formula & symmetry & theory & remark & alloy formation enthalpy from the Pmm2 parent compounds Zr3NbTi4Si8 and Hf3NbTi4Si8 [meV atom⁻¹] \\
\hline
Ti4NbZr2HfSi8 & Pmm2, No. 25 & AM05 & doubtful: it includes the strain energy of another functional's geometry & 0.734 \\